Zn2CuTe2I [No. 156] / HSEsol / cell volume per atom: 27.7 Å³ per atom
Mg3H4O [P3m1] / r²SCAN / cell volume per atom: 11.0 Å³ per atom
HgMgO2 [No. 166] / r²SCAN / cell volume per atom: 13.3 Å³ per atom
NiCoMgLiGe2 [No. 25] / r²SCAN / cell volume per atom: 15.3 Å³ per atom
HfMoB4 [P6/mmm] / r²SCAN / cell volume per atom: 9.3 Å³ per atom
MgThAsN [No. 166] / r²SCAN / cell volume per atom: 20.3 Å³ per atom
Dy6SbO12 [R-3] / r²SCAN / cell volume per atom: 13.5 Å³ per atom
NbTe5 [Cmcm] / vdW-DF-cx / cell volume per atom: 30.0 Å³ per atom